First-principles data

When Hf2GeN in P63/mmc is calculated with DFT (r2SCAN), the average DOS within approximately ±0.2 eV of the Fermi level is 0.337 states/eV per atom.